{"formula": "MgNi5O6", "sg": "C2/m, #12", "xc": "r2SCAN+U", "mass density [g/cm3]": 6.25, "energy relative to competing phases [meV/atom]": 0}
{"formula": "Mn2RuGe", "sg": "F-43m, #216", "xc": "r²SCAN", "mass density [g/cm3]": 8.71, "energy relative to competing phases [meV/atom]": 35, "cohesive energy Ec [eV/atom]": 4.38, "DOS at the Fermi level [per eV per atom]": 0.64}
{"formula": "Tl2NiCoCl6", "sg": "Pmma", "xc": "r2SCAN+U", "mass density [g/cm3]": 5.31, "energy relative to competing phases [meV/atom]": 35}
{"formula": "Th(SeO3)F2", "sg": "P-1, #2", "xc": "r2SCAN+rVV10", "mass density [g/cm3]": 6.56, "energy relative to competing phases [meV/atom]": 15, "cohesive energy Ec [eV/atom]": 5.65}
{"formula": "LiPt7", "sg": "Fm-3m", "xc": "r²SCAN", "mass density [g/cm3]": 19.25, "energy relative to competing phases [meV/atom]": -44, "cohesive energy Ec [eV/atom]": 5.44, "DOS at the Fermi level [per eV per atom]": 1.09}
{"formula": "Li2V4O11", "sg": "C2/m", "xc": "r2SCAN+rVV10", "mass density [g/cm3]": 3.49, "cohesive energy Ec [eV/atom]": 5.71}
{"formula": "tetragonal CsAuI3", "sg": "I4/mmm, #139", "xc": "GGA-PBE", "mass density [g/cm3]": 5.27, "energy relative to competing phases [meV/atom]": -36, "cohesive energy Ec [eV/atom]": 2.27}
{"formula": "CsAg2F5", "sg": "C2/c, #15", "xc": "r²SCAN", "mass density [g/cm3]": 4.97, "energy relative to competing phases [meV/atom]": 34, "cohesive energy Ec [eV/atom]": 3.12}
{"formula": "Na3LiFe4O8", "sg": "P4332, #212", "xc": "r2SCAN+U", "mass density [g/cm3]": 4.36, "energy relative to competing phases [meV/atom]": 37}
{"formula": "TaV2Al3B3", "sg": "Cmcm, #63", "xc": "GGA-PBE", "mass density [g/cm3]": 6.31, "energy relative to competing phases [meV/atom]": 82, "cohesive energy Ec [eV/atom]": 5.83, "DOS at the Fermi level [per eV per atom]": 0.48}
{"formula": "La2Co2Ni2P3", "sg": "I-4m2, #119", "xc": "r²SCAN", "mass density [g/cm3]": 6.89, "energy relative to competing phases [meV/atom]": 98, "cohesive energy Ec [eV/atom]": 5.01, "DOS at the Fermi level [per eV per atom]": 0.32}
{"formula": "AcGeO2N", "sg": "P21, #4", "xc": "r²SCAN", "mass density [g/cm3]": 7.15, "energy relative to competing phases [meV/atom]": 70, "cohesive energy Ec [eV/atom]": 5.69}
{"formula": "TaTe5", "sg": "Cmcm", "xc": "GGA-PBE", "mass density [g/cm3]": 6.54, "energy relative to competing phases [meV/atom]": 34, "cohesive energy Ec [eV/atom]": 3.54, "DOS at the Fermi level [per eV per atom]": 0.47}
{"formula": "CaFe2SiO6", "sg": "C2", "xc": "r2SCAN+U", "mass density [g/cm3]": 3.97}
{"formula": "Sc2FeSi2", "sg": "C2/m, #12", "xc": "r²SCAN", "mass density [g/cm3]": 4.09, "DOS at the Fermi level [per eV per atom]": 0.67}
{"formula": "U5Si3C", "sg": "P63/mcm", "xc": "r²SCAN", "mass density [g/cm3]": 11.68, "cohesive energy Ec [eV/atom]": 5.77, "DOS at the Fermi level [per eV per atom]": 1.47}
{"formula": "AcFeO3", "sg": "Pnma, #62", "xc": "PBE+U", "mass density [g/cm3]": 8.44}
{"formula": "CsCrO2", "sg": "I-42d, #122", "xc": "r²SCAN", "mass density [g/cm3]": 4.97, "energy relative to competing phases [meV/atom]": 141, "cohesive energy Ec [eV/atom]": 4.35, "DOS at the Fermi level [per eV per atom]": 0.21}
{"formula": "Gd3Ir7B2", "sg": "R-3m, #166", "xc": "r²SCAN", "mass density [g/cm3]": 16.06, "energy relative to competing phases [meV/atom]": 31, "cohesive energy Ec [eV/atom]": 6.96, "DOS at the Fermi level [per eV per atom]": 0.81}
{"formula": "KPbNbTcO6", "sg": "P4mm", "xc": "r²SCAN", "mass density [g/cm3]": 6.95, "energy relative to competing phases [meV/atom]": -8, "cohesive energy Ec [eV/atom]": 5.49}
{"formula": "Na2CoNH2", "sg": "Immm, #71", "xc": "r²SCAN", "mass density [g/cm3]": 2.75, "energy relative to competing phases [meV/atom]": 200, "cohesive energy Ec [eV/atom]": 2.80, "DOS at the Fermi level [per eV per atom]": 0.16}
{"formula": "RhSnS", "sg": "P21/c, #14", "xc": "r²SCAN", "mass density [g/cm3]": 7.47, "cohesive energy Ec [eV/atom]": 4.45}
{"formula": "ReC", "sg": "Pmma, #51", "xc": "GGA-PBE", "mass density [g/cm3]": 12.00, "energy relative to competing phases [meV/atom]": 876, "cohesive energy Ec [eV/atom]": 6.98, "DOS at the Fermi level [per eV per atom]": 0.60}
{"formula": "BaLuF5", "sg": "C2/c, #15", "xc": "r²SCAN", "mass density [g/cm3]": 4.67, "energy relative to competing phases [meV/atom]": 122, "cohesive energy Ec [eV/atom]": 5.75}
{"formula": "Ca3As4", "sg": "P21/c", "xc": "r²SCAN", "mass density [g/cm3]": 4.04, "energy relative to competing phases [meV/atom]": 19, "cohesive energy Ec [eV/atom]": 3.63}
{"formula": "LiYTl", "sg": "P-62m, #189", "xc": "r²SCAN", "mass density [g/cm3]": 6.92, "energy relative to competing phases [meV/atom]": -8, "cohesive energy Ec [eV/atom]": 3.00, "DOS at the Fermi level [per eV per atom]": 0.83}
{"formula": "IrO2F2", "sg": "Cc, #9", "xc": "r²SCAN", "mass density [g/cm3]": 6.99, "energy relative to competing phases [meV/atom]": 74, "cohesive energy Ec [eV/atom]": 3.99}
{"formula": "Sr2NiPoO6", "sg": "I4/m", "xc": "r2SCAN+U", "mass density [g/cm3]": 6.79, "energy relative to competing phases [meV/atom]": -7}
{"formula": "MnCrBr4", "sg": "P21212, #18", "xc": "r2SCAN+U+rVV10", "mass density [g/cm3]": 4.45, "energy relative to competing phases [meV/atom]": 40}
{"formula": "Ti3O", "sg": "R-3m, #166", "xc": "r²SCAN", "mass density [g/cm3]": 4.93, "energy relative to competing phases [meV/atom]": 99, "cohesive energy Ec [eV/atom]": 5.66, "DOS at the Fermi level [per eV per atom]": 0.67}
{"formula": "Sc5Ti3Rh2Cd2", "sg": "F-43m, #216", "case": "spin-paired calculation", "xc": "r²SCAN", "mass density [g/cm3]": 5.52, "cohesive energy Ec [eV/atom]": 4.25, "DOS at the Fermi level [per eV per atom]": 1.28}
{"formula": "P4TeS4", "sg": "P1, #1", "xc": "r2SCAN+D4", "mass density [g/cm3]": 2.58}